At the r2SCAN meta-GGA level, the H interstitial adjacent to a Hf-on-Al substitution in theta-alumina [C2/m] (charge 0, Cs symmetry, atom: the defect's H, with 2 Al, 1 Hf and 4 O as neighbours) shows an Einstein wavenumber ν̃_E in the stiffest direction with the remaining atoms held fixed of 1674 cm⁻¹, a single-atom vibrational frequency along the axis of intermediate stiffness with all other atoms frozen of 1445 cm⁻¹ and a single-atom vibrational frequency in the softest direction with all other atoms frozen of 1335 cm⁻¹.
At the r2SCAN meta-GGA level, B on Al's site next to Mg on Al's site in wurtzite AlN [P63mc] (charge -1, C1 symmetry, atom: the defect's B, with 4 N as neighbours) shows an Einstein wavenumber ν̃_E in the stiffest direction with the remaining atoms held fixed of 694 cm⁻¹, a single-atom vibrational frequency along the axis of intermediate stiffness with all other atoms frozen of 593 cm⁻¹ and a single-atom vibrational frequency in the softest direction with all other atoms frozen of 562 cm⁻¹.
At the HSE06 hybrid DFT level, O on N's site next to a vacancy of B in h-BN [P63/mmc] (at the measured lattice, charge -2, C2 symmetry, atom: the defect's O, with 2 B as neighbours) shows an Einstein wavenumber ν̃_E in the stiffest direction with the remaining atoms held fixed of 978 cm⁻¹.
According to HSE06 hybrid DFT, a substitutional S dopant in germanium-I (at the measured lattice, charge +1, Td symmetry, atom: the defect's S, with 4 Ge as neighbours) (remark: the cell may be too small) has an Einstein frequency along the stiffest axis (all other atoms fixed, 64-site supercell, single k-point) of 196 cm⁻¹.
According to r2SCAN meta-GGA, Al on Si's site next to interstitial H in 3C-SiC [F-43m] (3C polytype, charge 0, Cs symmetry, atom: the defect's H, with 1 C and 1 Al as neighbours) has an Einstein wavenumber ν̃_E in the stiffest direction with the remaining atoms held fixed of 2739 cm⁻¹, a single-atom vibrational frequency along the axis of intermediate stiffness with all other atoms frozen of 1429 cm⁻¹ and a single-atom vibrational frequency in the softest direction with all other atoms frozen of 642 cm⁻¹.
According to PBEsol at r²SCAN's lattice, F on O's site next to Si on Hf's site in HfZrO4 [Pc] (polar orthorhombic phase, Hf and Zr in alternate (001) planes, charge -1, at a 4-fold site of O, C1 symmetry, atom: the defect's F, with 1 Hf, 2 Zr and 3 O as neighbours) has an Einstein wavenumber ν̃_E in the stiffest direction with the remaining atoms held fixed of 459 cm⁻¹.
At the r2SCAN meta-GGA level, a Ta-on-Hf substitution adjacent to a Si-on-Hf substitution in monoclinic hafnium oxide [P2<sub>1</sub>/c] (charge 0, C1 symmetry, atom: the defect's Si, with 3 O as neighbours) shows an Einstein wavenumber ν̃_E in the stiffest direction with the remaining atoms held fixed of 569 cm⁻¹, a single-atom vibrational frequency along the axis of intermediate stiffness with all other atoms frozen of 498 cm⁻¹ and a single-atom vibrational frequency in the softest direction with all other atoms frozen of 446 cm⁻¹.
According to HSE06 at r²SCAN's lattice, F on N's site next to Fe on Ga's site in wurtzite GaN [P63mc] (charge +1, Cs symmetry, atom: the defect's F, with 3 Ga as neighbours) has an Einstein wavenumber ν̃_E in the stiffest direction with the remaining atoms held fixed of 282 cm⁻¹.